{"compound": "CuTaO3", "space_group": "C2/m", "method": "derived from a search for surface states (r2SCAN)", "remark": "may differ on a face or cut of like energy", "bulk bandgap retention at the surface with a semilocal functional [%]": 50}
{"compound": "Ba3Sn2O7", "space_group": "I4/mmm", "system": "ion: O, by: vacancy, directions: 3", "method": "r2SCAN (on a learned potential's structures, which DFT didn't relax again where its forces were small, with any size correction from that potential's own relaxations)", "3D percolation barrier for vacancy-mediated O migration [eV]": 2.44}
{"compound": "CeNiCu", "space_group": "#12", "method": "r²SCAN", "theoretical density [g/cc]": 8.30, "ΔE vs. competing phases [meV atom⁻¹]": 58, "crystal binding energy relative to isolated atoms [eV per atom]": 4.39, "density of states at the Fermi level [per eV per atom]": 0.96}
{"compound": "Ba₂Sn", "space_group": "#62", "method": "r²SCAN", "atomic volume [Å³/atom]": 44}
{"compound": "CaRhBi", "space_group": "#62", "method": "r²SCAN", "bulk modulus B [GPa]": 79}
{"compound": "Sr3Ni6Sb4As2", "space_group": "Immm", "system": "(011) surface", "method": "the study of adsorption in BEEF-vdW (on RPBE's structures)", "BEEF-vdW ensemble uncertainty in the C adsorption energy [eV]": 0.23, "σ(E_ads) of CH₃ from the BEEF-vdW ensemble [eV]": 0.17, "standard deviation of E_ads(C) − E_ads(CH₃) over the BEEF-vdW ensemble [eV]": 0.29}
{"compound": "Sc₃RhO₆", "space_group": "#148", "system": "Fᵢ", "method": "the study of a defect (r2SCAN, against HSE06's band edges, with one trapped carrier's self-interaction removed)", "defect formation energy at mid-gap under the most favorable growth conditions [eV]": 1.14, "formation energy of the interstitial with the Fermi level at midgap, referenced to the pure element [eV]": -2.08, "defect formation energy E_f (most stable site, EF at mid-gap, growth conditions favoring the defect) [eV]": 1.14}
{"compound": "Ta₇Nb₈PbC₁₆", "space_group": "#2", "method": "r²SCAN", "magnetic moment [Bohr magnetons per atom]": 0.0}
{"compound": "beta-LiAl", "space_group": "Fd-3m", "system": "(110) surface", "method": "r²SCAN", "γ_surf [J m⁻²]": 0.8}
{"compound": "CdIn₂F₄", "space_group": "#139", "method": "r2SCAN+rVV10", "theoretical density [g/cc]": 5.43, "ΔE vs. competing phases [meV atom⁻¹]": 174, "crystal binding energy relative to isolated atoms [eV per atom]": 3.45}
{"compound": "InAl₄Sb₅", "space_group": "#44", "system": "(010) face", "method": "r²SCAN", "γ_surf [J m⁻²]": 0.6}
{"compound": "Ga7Rh8TiF48", "space_group": "R-3", "method": "r2SCAN0", "calculated Eg [eV]": 3.1}
{"compound": "HfTa₂Si₆", "space_group": "#21", "method": "r²SCAN", "mean formation energy of a set of vacancies [eV]": 2.61}
{"compound": "La₃CuSiS₇", "space_group": "#173", "method": "r2SCAN+rVV10", "bulk modulus B [GPa]": 69}
{"compound": "Zr3Si2", "space_group": "P4/mbm", "system": "(211) surface", "method": "r²SCAN", "γ_surf [J m⁻²]": 2.0}
{"compound": "CaAu4Zn2", "space_group": "I4/mmm", "method": "r²SCAN", "atomic volume [Å³/atom]": 18}